Computed values

We ran LDA on NiCoFe2 in P4/mmm (+1% biaxial strain in (001), no Poisson relaxation) and found that its density of states within about 0.2 eV of the Fermi level is 1.574 states/eV per atom, its mean Fermi velocity is 2.135 10⁵ m/s, its spin polarisation near the Fermi level is 39.00 %, its largest spin moment on one atom is 1.805 μB and its energy relative to the unstrained cell is 3.316 meV/atom.
We ran GGA-PBE on ordered K0.5Na0.5HS in Pm and found that its mean electron mass is 0.39 electron masses.
When a sheet of PbTiCl3I3 (+1.6% biaxial strain in its plane) is calculated with r²SCAN+rVV10, the theoretical band gap is 1.62 eV.
When Si4Ge3Sn in Pm (-0.75% biaxial strain in the (100) plane) is calculated with HSEsol, the theoretical band gap is 0.22 eV.
When AgInO in P4/mmm is calculated with MACE-MPA-0 (machine-learned potential), the shear modulus (Hill average) is 6.69 GPa, the Young's modulus (Hill average) is 19.53 GPa, the elastic constant C11 is 94.60 GPa, the elastic constant C12 is 75.34 GPa, the elastic constant C13 is 67.61 GPa and the elastic constant C33 is 143.6 GPa.
When palladium diselenide in Pa-3 (at 3 gigapascals) is calculated with PET-MAD-S 1.6 (machine-learned potential), the enthalpy relative to the octahedral (1T) structure is 24.53 meV/atom.
When NbHfCN in R3m (+1.5% uniaxial strain parallel to [1-100]) is calculated with GGA-PBE, the density of states within about 0.2 eV of the Fermi level is 0.344 states/eV per atom, the mean Fermi velocity is 6.506 10⁵ m/s, the energy relative to the unstrained cell is 3.441 meV/atom and the uniaxial stress, positive in tension is 6.205 GPa.
We ran PET-OMat-S (machine-learned potential) on TaCSi in P3212 and found that its lowest optical phonon at the zone centre (negative if imaginary) is -108.4 cm⁻¹.